clean Si(111)-2×2 with adatoms, reaction Ga(CH3)3(g) → Ga(CH3)2* + CH3* (dissociative adsorption; Ga(CH3)2 goes to the Si rest atom and CH3 to the Si adatom) at an adatom and the nearest rest atom (bare Si and bare Si), 1.54 nm² cell / r2SCAN+rVV10 (remark: not checked against measurements) / energy of adsorption of the unreacted species (exothermic taken as negative): -1.06 eV / product energy relative to the isolated reactants: -2.57 eV